Computed values

intermetallic Ta2MoFe (P4/mmm)
functional: DFT-LDA
near-Fermi-level density of states (DOS, window half-width ≈ 0.4 eV): 0.745 states/eV per atom
spin polarization near the Fermi level: 8.09 %
VRH shear modulus G: 86.32 GPa
aggregate Young's modulus Y (VRH): 232.7 GPa
elastic tensor component C11: 418.7 GPa
elastic tensor component C12: 181.2 GPa

intermetallic VRu2Zn (Fm-3m)
functional: r2SCAN meta-GGA
near-Fermi-level density of states (DOS, window half-width ≈ 0.4 eV): 0.778 states/eV per atom